Calculated properties

Calculations on LiY₂BCl₂ [P-3m1, #164] with r2SCAN yield a net magnetic moment of 0.00 μB/atom.